{"compound": "perovskite-phase SrTiO3 with Hf occupying 1 of the Ti sites in 4 formula units", "system": "(110) epilayer lattice-locked to SrRuO3, P1 symmetry, pseudocubic axes ordered a ≤ b, one domain, strain held constant at 0 K", "method": "DFT-LDA", "remark": "the same calculation in r2SCAN+rVV10 missed its lab check; a very soft mode makes the permittivity uncertain normal to the film; for one orientation of the dopants; the cell is polar, so this may be a frozen ferroelectric's response; omits the quantum motion that keeps real SrTiO3 non-polar", "mean static permittivity": 202, "static permittivity normal to the film": 261, "static permittivity along a": 189, "static permittivity along b": 269, "static permittivity along c": 147}
{"compound": "TiO2 in its rutile form", "system": "(110) film strained 25% of the way to the lattice of RhO2, space group Ima2, the ideal rutile cell's axes a ≤ b, single domain at 0 K and fixed strain", "method": "GGA-PBEsol", "remark": "the same calculation in r2SCAN+rVV10 missed its lab check; its symmetry isn't settled; undoped rutile TiO2 comes out much too soft", "mean static permittivity": 1960, "static permittivity normal to the film": 263, "static permittivity along a": 328, "static permittivity along b": 328, "static permittivity along c": 5210}
{"compound": "Sm-substituted polar orthorhombic Hf0.5Zr0.5O2 with Sm on 18.8% of cation sites and 4.69% of the O sites vacant to compensate it", "system": "relaxed lattice parameters and positions (zero stress), one Hf13Zr13Sm6O61 SQS, no configurational averaging", "method": "GGA-PBEsol", "remark": "the polar phase is strongly distorted; a more distorted form of the stress-free polar phase is lower", "mean static permittivity (at fixed strain)": 27.2, "static permittivity along the long axis a (at fixed strain)": 22.6, "static permittivity along b (at fixed strain)": 26.4, "static permittivity along the polar axis c (at fixed strain)": 32.8}
{"compound": "HfO2 (monoclinic, P21/c)", "system": "epitaxially strained to the (001) plane of the polar phase at -3% biaxial strain, in its own lowest-energy orientation", "method": "DFT-LDA", "remark": "not checked against measurements", "mean static permittivity (at fixed strain)": 16.5, "static permittivity normal to the film (at fixed strain, with its long axis along the film's normal and its twofold axis in the film's plane)": 14.2, "mean optical permittivity": 5.04, "lowest principal static permittivity (at fixed strain)": 13.9, "middle principal static permittivity (at fixed strain)": 17.2, "highest principal static permittivity (at fixed strain)": 18.4}